compound, space group, case, functional, remark, result
tetragonal AgBiOSe, P4/nmm, -, SevenNet-l3i5+D3(BJ) (machine-learned potential), -, wavenumber of the lowest-lying optical phonon at the Brillouin zone centre (negative if imaginary) 29.77 cm-1
trigonal In2NTi6, P-3m1, -, PET-OMat-S (machine-learned potential), without LO-TO splitting, highest-frequency Γ mode without LO–TO splitting 547 cm-1
rutile-type calcium bromide, -, -, r2SCAN, without LO-TO splitting, highest-frequency Γ mode without LO–TO splitting 209 cm-1
PdMg5, P-62m, -, r2SCAN, -, ρ_0λ along c 11.03 10⁻¹⁶ Ω m²
monoclinic Mo3TaW2, P2/m, -, PBEsol, without LO-TO splitting, highest-frequency Γ mode without LO–TO splitting 248 cm-1
tetragonal Ga2GeLi, P4/mmm, -, PBEsol, -, calculated band gap 0.00 eV
tetragonal MnRh2Sn, I4/mmm, -, PBEsol, -, electronic density of states near the Fermi level (within about 0.4 eV) 0.336 states/eV per atom; Voigt–Reuss–Hill shear modulus 74.44 GPa; VRH-averaged elastic modulus E 198.2 GPa; Γ-point frequency of the computational cell's topmost phonon branch 238.3 cm-1; highest spin magnetic moment among all atomic sites 3.723 Bohr magnetons; Poisson's ratio ν_H in the Hill approximation 0.331
NiSnO3, R-3, "-2.25% uniaxial strain along [11-20], other dimensions held", HSE06, without LO-TO splitting, highest-frequency Γ mode without LO–TO splitting 671 cm-1
tetragonal FeNbNiSi2, I-4m2, -, PBEsol, -, K_0 216 GPa
trigonal B2NP, P3m1, -, r2SCAN, -, calculated band gap 0.67 eV
cubic Cd4LaY, F-43m, -, HSE03, -, mean atomic volume 25.5 A^3/atom
rhombohedral Pb5SSe2Te2, R3m, -, r2SCAN, without LO-TO splitting, highest-frequency Γ mode without LO–TO splitting 196 cm-1